Calculations on Mo₄C₃ (I4/mmm) with rev-vdW-DF2 yield a density of states within about 0.2 eV of the Fermi energy of 0.476 states/eV per atom.